Calculated properties

At the r2SCAN + transition-state theory with r2SCAN vibrations level, AlAu (P21/m) (0.2 at.% excess Au, monoclinic angle β = 92°) (remark: this method missed its lab check on diffusion in compounds; a lower path may exist) shows a Arrhenius activation energy at 300 °C of the net-transport (not tracer) diffusivity of Au (across (100)) of 1.09 eV, a log10 of the net-transport (not tracer) diffusivity of Au in cm²/s at 100 °C (across (100)) of -19.4, a log10 of the net-transport (not tracer) diffusivity of Au in cm²/s at 300 °C (across (100)) of -14.2, a log10 of the net-transport (not tracer) diffusivity of Au in cm²/s at 400 °C (across (100)) of -12.8, a net-transport D_0 of Au normal to (100) of 3e-05 cm²/s and an activation volume of the net-transport (not tracer) diffusivity of Au (across (100)) of 0.72 atomic volumes.